Formula  Space group  Case  expt.  Functional  Remark  γ_surf [J m⁻²]
SrHg3 (0001) surface  P6_3/mmc  10.2 Å film  -  DFT-PBEsol  -  0.6
Sr2Cu2ZnO2S2 (100) surface  I4/mmm  7.9 Å film  -  DFT (LDA)  doubtful: it includes the strain energy of another functional's geometry  0.9
Y5SiSe5 (010) surface  C2/m  8.5 Å film  -  HISS  doubtful: it includes the strain energy of another functional's geometry  0.6
Ni2CuIn (100) surface  I-4m2  3.7 Å film  -  PET-OMat-S (machine-learned potential)  -  1.3
BaCu2P4 (010) surface  Fddd  10.0 Å film  -  r²SCAN+SOC  doubtful: it includes the strain energy of another functional's geometry  0.8
IrIn2BiO8 (010) surface  Cmmm  6.9 Å film  -  MACE-MPA-0 (machine-learned potential)  not the ground state  0.3
CaF2 (calcium fluoride)  Fm-3m  (311) surface, 6.5 Å film  CaF2 (fluorite, Fm-3m): surface energy = 0.45 J/m² (controlled cleavage)  r²SCAN+rVV10  -  1.2
AuCuIn (110) surface  I4mm  9.6 Å film  -  DFT (LDA)  doubtful: it includes the strain energy of another functional's geometry  0.8
Ni3Au2CuSn6  P-31m  (11-20) surface, 3.5 Å film  -  DFT-r2SCAN  -  0.9
Cd4ZnSe2Te3 (010) surface  Imm2  4.4 Å film  -  optB88-vdW  doubtful: it includes the strain energy of another functional's geometry  0.4
Sc2AsTe  R-3m  (10-10) surface, 11.3 Å film  -  DFT-PBEsol  -  1.4
BaRu2O6 (010) surface  Pbam  10.1 Å film  -  MACE-MPA-0 (machine-learned potential)  -  0.8